CaCu9Ga4 (I4/mcm, no. 140) was studied in r2SCAN, where its density equals 7.49 g/cm³, its energy above competing phases equals -9 meV/atom, its cohesive energy equals 3.66 eV/atom and its states at Fermi level equals 0.40 per eV per atom.